triclinic C10H7Sb3 (space group No. 2) by r2SCAN+rVV10 => atomic volume 15.0 Å³/atom
orthorhombic MgZr3Ir2NiGa2 (space group No. 38) by HSE03+SOC => atomic volume 17.1 Å³/atom
monoclinic Ni3CoSn3 intermetallic (space group No. 8) by PBEsol => atomic volume 15.7 Å³/atom
HgPbS (space group P3m1) by r2SCAN+rVV10 => atomic volume 27.9 Å³/atom
monoclinic Sn2P3O10 (space group No. 8) by MACE-MPA-0 (machine-learned potential) (remark: doubtful: it relaxed to a cell whose proportions differ from the given one's by over 8%) => atomic volume 15.6 Å³/atom
orthorhombic BaMg5Hg2 intermetallic (space group No. 71) by PBEsol => atomic volume 25.8 Å³/atom
Zn7S5Se2 (space group R-3m), at 4 GPa by MACE-MPA-0 (machine-learned potential) => atomic volume 16.5 Å³/atom
tetragonal uranium platinum carbide (U2PtC2) (space group No. 139) by HISS (remark: doubtful) => atomic volume 16.5 Å³/atom